Calculated properties

GaAlP2 in R3m by HSE12s → lowest optical phonon at the zone centre (negative if imaginary) 75.65 cm⁻¹
ordered InSe0.25S0.75 in Cm, #8 by HSE06+D3(BJ) → lowest optical phonon at the zone centre (negative if imaginary) 46.82 cm⁻¹
SbTaO4 in I41/a by DFT (r2SCAN) → lowest optical phonon at the zone centre (negative if imaginary) -111.3 cm⁻¹, mean electronic relative permittivity 6.443, long-wavelength refractive index (mean over directions) 2.538, birefringence (extraordinary less ordinary index) -0.176; vs observed: SbTaO4 (stibiotantalite, Pna21): refractive index 2.39 (single crystal, at 589 nm, least principal value), size of the birefringence 0.08 (single crystal, at 589 nm)
MgNi2Si2 in I4/mmm, #139 by PET-OMat-S (machine-learned potential) → lowest optical phonon at the zone centre (negative if imaginary) 135.8 cm⁻¹
SrSnO3 in Imma by DFT (r2SCAN) → lowest optical phonon at the zone centre (negative if imaginary) 72.40 cm⁻¹, mean electronic relative permittivity 3.967, long-wavelength refractive index (mean over directions) 1.992
AgTe2Y in R3m, #160 by r2SCAN+D3(BJ) → lowest optical phonon at the zone centre (negative if imaginary) 21.64 cm⁻¹
V5Ni in Cmmm by DFT (r2SCAN) → lowest optical phonon at the zone centre (negative if imaginary) 143.5 cm⁻¹
ordered Hf0.5Zr0.5SnTe4 in I-4m2, #119 by MACE-MPA-0 (machine-learned potential) → lowest optical phonon at the zone centre (negative if imaginary) -26.04 cm⁻¹
Ba2IO6Tl in R-3, #148 by DFT-PBEsol → lowest optical phonon at the zone centre (negative if imaginary) 64.89 cm⁻¹, mean electronic relative permittivity 5.047, long-wavelength refractive index (mean over directions) 2.247, birefringence (extraordinary less ordinary index) -0.095
TlGa3Al2As6 in P3m1 by SevenNet-0 (machine-learned potential) → lowest optical phonon at the zone centre (negative if imaginary) 25.64 cm⁻¹
Cu2LaO2ScTe2 in P4mm, #99 by MACE-MPA-0 (machine-learned potential) → lowest optical phonon at the zone centre (negative if imaginary) 30.77 cm⁻¹
La5NaS8 in I-4, #82 by PET-OMat-S+D3(BJ) (machine-learned potential) → lowest optical phonon at the zone centre (negative if imaginary) 85.47 cm⁻¹